Simulation summary

Q: What does PBEsol give for BaCdO6Pt2 (Amm2, #38)?
A: The formation energy per atom is -1.12 eV/atom.

Q: What does HSE06 give for AsGa5N2Sb2 (Cm, #8)?
A: The formation energy per atom is -0.09 eV/atom.